Simulation summary

[r²SCAN] EuB2O4 (Pbcn): Eu local moment = 6.76 μB
[r²SCAN+rVV10 shifted to the HSE06 gap] Hg2SiSe4 (I-4): refractive index at 589 nm (E ⊥ c) = 3.39, refractive index nc at 589 nm = 3.16
[r²SCAN] LaPdSiN (P4/nmm): 3p orbital population per Si atom (occupied states) = 2.3, Si 3p-band center vs. EF (occupied states) = -4.19 eV, 2p orbital population per N atom (occupied states) = 4.1, N 2p-band center vs. EF (occupied states) = -4.01 eV
[r²SCAN] Sc3TlB (Pm-3m): plasma frequency ωp = 2.89 eV, rms Fermi velocity ⟨v_F²⟩^(1/2) = 2.89 ×10⁵ m/s, resistivity–mean free path product (ρλ) = 19.0 ×10⁻¹⁶ Ω m²
[HSE] LiMn2O2(PO4)2 (P1): calculated electronic band gap = 2.62 eV
[r²SCAN] Hf5VSb2 (I4/mcm): EFG Vzz (V) = -1.64 ×10²¹ V/m², quadrupole asymmetry parameter for vanadium = 0.00, V NQCC (absolute value) = 2.06 MHz, highest-frequency V NQR line = 0.442 MHz, EFG Vzz (Sb) = 14.9 ×10²¹ V/m², quadrupole asymmetry parameter for antimony = 0.81
[r²SCAN+rVV10] SiP (C2/m): Pugh's ratio B/G = 1.39, longitudinal speed of sound = 5.36 km s⁻¹, shear sound velocity = 3.25 km s⁻¹, average speed of sound = 3.59 km s⁻¹, characteristic Debye temperature Θ = 389 K, κ_min = 0.87 W/mK
[r²SCAN] Ca4Ce3PuN8 (R-3m): NN Pu–N separation = 2.38 angstrom, NN Ce–N separation = 2.41 angstrom, NN Ca–N separation = 2.58 angstrom
[r²SCAN] La2Pt3CuSn4 (P-4m2): ⟨V_Bader⟩(La) = 23.0 Å3, ⟨V_Bader⟩(Pt) = 26.2 Å3, ⟨V_Bader⟩(Cu) = 16.7 Å3, ⟨V_Bader⟩(Sn) = 20.9 Å3
[r²SCAN+rVV10] K2ScPuS4 (P2/m): V/N = 24.8 Å3/atom
[r²SCAN+rVV10] KP2HS6 (C2/c): electron effective mass mn* (density of states) = 1.8 m₀, conduction band effective density of states Nc at room temperature = 5.9e+19 per cm³, CB1–CB2 separation = 0.14 eV, valence-band hole effective mass = 1.9 m₀, valence-band density-of-states effective mass = 3.2 m₀, hole effective density of states (Nv) at room temperature = 1.4e+20 per cm³
[r²SCAN] Ca2TiPt3Ge4 (P-4m2): optical reflectivity R at 450 nm = 48 %, optical reflectivity R at 550 nm = 59 %, optical reflectivity R at 633 nm = 57 %, optical reflectivity R at 650 nm = 57 %
[r²SCAN] Y6Rh2Au (Immm): density of states at the Fermi energy = 0.94 per eV per atom
[r²SCAN] LiCa2NpO6 (R3): V/N = 13.1 Å3/atom
[r²SCAN] CaTiSb(PO4)3 (R3c): energy separation between the two highest valence bands = 0.00 eV
[r²SCAN] ScPd2Sb (Pmmn): optical reflectivity R at 450 nm = 47 %, optical reflectivity R at 550 nm = 49 %, optical reflectivity R at 633 nm = 52 %, optical reflectivity R at 650 nm = 53 %
[r²SCAN] Mg3BN3 (P63/mmc): mean Bader effective charge QB of Mg = 1.69 e, mean Bader effective charge QB of B = 2.16 e, mean Bader effective charge QB of N = -2.41 e
[r²SCAN] Sr2Rh3AuSn4 (P-4m2): density of states at the Fermi energy = 0.57 per eV per atom
[r²SCAN+rVV10] NaNdSe2 (R-3m) (remark: 4f levels left out): calculated rate of change of the minimum vertical gap with the natural logarithm of volume = 2.06 eV, bulk modulus = 39.8 GPa
[r²SCAN] MnNi2Al5 (I4/mmm): width of the energy range where the principal components of Re ε differ in sign = 0.00 eV, ⟨ε2^inter⟩ (800–2500 nm) = 29
[r²SCAN] Cr2Pd9In (P4/mmm): V/N = 15.2 Å3/atom
[r²SCAN] Au3Zn2In2 (C2/m): 5p orbital population per In atom (occupied states) = 2.3, In 5p-band center vs. EF (occupied states) = -3.89 eV
[r²SCAN] Ta14NbRu (Cmmm): B0 = 208 GPa
[r²SCAN] In2Sn (I4/mmm): In 5s partial density of states at the Fermi level per eV per In atom = 0.13, In 5p partial density of states at the Fermi level per eV per In atom = 0.29, Sn 5s partial density of states at the Fermi level per eV per Sn atom = 0.10, Sn 5p partial density of states at the Fermi level per eV per Sn atom = 0.45
[r²SCAN+rVV10] TaSe2 (Fmm2): effective mass of electrons = 1.70 m₀
[r²SCAN] Zr2IrAl8 (P4/mmm): CIE L* = 76, a* value = 3, CIELAB yellow-blue coordinate b* = 2, chroma C* = 3
[r²SCAN] ScMgAg2 (Fm-3m): ⟨V_Bader⟩(Sc) = 11.9 Å3, ⟨V_Bader⟩(Mg) = 6.4 Å3, ⟨V_Bader⟩(Ag) = 28.6 Å3
[r²SCAN] TiVMn (Imma): unscreened free-electron (Drude) plasma energy = 2.88 eV, lowest unscreened intraband plasma energy over electric-field directions = 2.48 eV, ħω of the lowest plasmon = 11.63 eV, fraction of incident sunlight absorbed by an opaque specimen = 41 %, visible light transmittance of a 10 nm film = 17 %, width of the energy range where the principal components of Re ε differ in sign = 0.00 eV
[r²SCAN] Ca2ScHfP4 (P2/m): unscreened free-electron (Drude) plasma energy = 3.04 eV, lowest unscreened intraband plasma energy over electric-field directions = 2.33 eV, ħω of the lowest plasmon = 16.68 eV, fraction of incident sunlight absorbed by an opaque specimen = 61 %, visible light transmittance of a 10 nm film = 42 %, width of the energy range where the principal components of Re ε differ in sign = 0.00 eV
[r²SCAN] hexagonal Pr2O3: Pugh's ratio B/G = 2.85, longitudinal speed of sound = 5.28 km s⁻¹, shear sound velocity = 2.58 km s⁻¹, average speed of sound = 2.90 km s⁻¹, characteristic Debye temperature Θ = 343 K, κ_min = 0.92 W/mK
[r²SCAN] HoP (Fm-3m): unscreened free-electron (Drude) plasma energy = 2.04 eV, ħω of the lowest plasmon = 11.59 eV, fraction of incident sunlight absorbed by an opaque specimen = 63 %, visible light transmittance of a 10 nm film = 42 %, ⟨ε2^inter⟩ (800–2500 nm) = 7.2
[HSE] Ba3P2 (Ia-3): calculated electronic band gap = 1.64 eV